Computed values

Crystal; Case; Method; Remark; Result
pristine am-HfO2 surface; Br atom (bonded to Hf of the surface) of reacted HBr (split into Br (on Hf) and H (on O)), coverage 0.84 per nm²; r2SCAN ΔSCF on r2SCAN+rVV10 geometries; "not checked against measurements; one small patch, and a learned potential made the glass; other products may be lower"; "ΔBE(Br 3d5/2) vs. Br bonded to H in HBr(g) -3.49 eV; ΔBE_initial(Br 3d5/2) vs. Br bonded to H in HBr(g) -1.24 eV; final-state relaxation contribution to the Br 3d5/2 chemical shift from bromine bonded to hydrogen in the free HBr molecule -2.25 eV"
(0001)-oriented α-Al2O3 with its surface hydroxylated to 15.3 bridging OH per nm²; "Br atom (in Br5Ta; bonded to Ta; accepting 2 H bonds from O; one of 5 alike) of reacted TaBr5 (turned into Br5HOTa (with OH from the slab, with no bond to the surface)), coverage 0.73 per nm²"; r2SCAN ΔSCF on r2SCAN+rVV10 geometries; "not checked against measurements; other products may be lower"; "Br 3d5/2 core-electron binding-energy shift relative to molecular TaBr5 in the gas phase, Br bound to Ta, mean over 5 atoms -2.90 eV; initial-state effect on the bromine 3d5/2 binding-energy shift with respect to Br bound to Ta in gas-phase TaBr5, an average over 5 such atoms -2.16 eV; screening-induced part of the Br 3d5/2 core-level shift relative to the average of 5 Br atoms bonded to Ta in free TaBr5 molecules -0.74 eV"
pristine In0.5Ga0.5As(110); Br atom (bonded to In of the surface) of reacted HBr (split into Br (on In) and H (on As)), coverage 0.69 per nm²; r2SCAN ΔSCF on r2SCAN+rVV10 geometries; "not checked against measurements; the alloy is an ordered stand-in; other products may be lower"; "ΔBE(Br 3d5/2) vs. Br bonded to H in HBr(g) -4.50 eV; ΔBE_initial(Br 3d5/2) vs. Br bonded to H in HBr(g) -1.51 eV; final-state relaxation contribution to the Br 3d5/2 chemical shift from bromine bonded to hydrogen in the free HBr molecule -2.99 eV"
clean monoclinic ZrO2(-111) surface; Br atom (bonded to 2 Zr of the surface) of reacted SiBr4 (split into Br3Si (on O and Zr) and Br (on Zr)), coverage 0.75 per nm²; HSE06 ΔSCF on r2SCAN+rVV10 geometries; "not checked against measurements; other products may be lower"; ΔBE(Br 3d5/2) vs. Br bonded to Si in SiBr4(g) -3.13 eV
Rh(111) (clean surface); Br atom (bonded to Ti, and to Rh of the surface) of intact adsorbed TiBr4, coverage 1.01 per nm²; r2SCAN ΔSCF on r2SCAN+rVV10 geometries; "not checked against measurements; partly dissociated, with a bond stretched by over 18%"; "ΔBE(Br 3d5/2) vs. Br bonded to Ti in TiBr4(g) (adsorbate-free surface work function Φ added) -2.11 eV; Br 3d5/2 BE shift, initial-state part (adsorbate-free surface WF added, reference: Br bonded to Ti in gas-phase TiBr4) 0.20 eV; electronic relaxation part of the work-function-corrected bromine 3d5/2 XPS shift vs. Br attached to Ti in TiBr4 vapour (Φ of the adsorbate-free surface added) -2.31 eV"